alpha-quartz SiO2 (P3221), C on O's site next to Ge on Si's site, in its lowest form at each charge
functional: HSE06 hybrid DFT
remark: its two charges lie on unlike sites or axes; not checked against measurements
(-/2-) level relative to the valence band maximum: 5.70 eV
pressure coefficient of the (-1/-2) charge transition level with respect to the valence band edge: -23 meV/GPa
pressure coefficient of the (-1/-2) transition level relative to the conduction band, as depth below the CBM: 128 meV/GPa

rhombohedral perovskite lanthanum aluminate, substitutional Fe on the Al site (Fe$_\text{Al}$), spin magnetic moments of 5 and 4 μB in charge states 0 and -1, respectively
functional: DD-r2SCAN
(0/-) level relative to the valence band maximum: 4.30 eV
(0/-) level's depth below the conduction band minimum: 1.94 eV

zinc blende Si$_{0.5}$Ge$_{0.5}$, substitutional Fe on the Si site (Fe$_\text{Si}$), ordered alloy, ground-state structure in each charge state
functional: HSE06 hybrid DFT
remark: not checked against measurements
(-/2-) level relative to the valence band maximum: 0.88 eV
pressure coefficient of the (-1/-2) charge transition level with respect to the valence band edge: 9 meV/GPa
pressure coefficient of the (-1/-2) transition level relative to the conduction band, as depth below the CBM: -26 meV/GPa

sinoite (disilicon dinitride oxide), Si vacancy (V$_\text{Si}$), charge-state-specific ground-state geometry
functional: HSE06 hybrid DFT
remark: a doubtful state; not checked against measurements
(+/0) level relative to the valence band maximum: 1.23 eV
pressure coefficient of the (+1/0) charge transition level with respect to the valence band edge: 3 meV/GPa
pressure coefficient of the (+1/0) transition level relative to the conduction band, as depth below the CBM: 55 meV/GPa